Simulation summary

Calculations on cubic MnZn(110) [Pm$\bar{3}$m, cubic] (film 8.3 angstroms in thickness) with SevenNet-0 (machine-learned potential) yield a surface energy γ of 1.2 J/m^2.